{"compound": "LaPt", "space_group": "P63/mmc", "method": "DFT (PBEsol)", "K0 [GPa]": 93}
{"compound": "ZnCdVN3", "space_group": "Cm", "method": "SevenNet-0+D3(BJ) (machine-learned potential)", "K0 [GPa]": 129}
{"compound": "MoAu3", "space_group": "R-3m", "method": "r2SCAN meta-GGA", "K0 [GPa]": 179}
{"compound": "LaY2Co4Sn2", "space_group": "C2/m", "method": "SevenNet-l3i5 (machine-learned potential)", "K0 [GPa]": 84}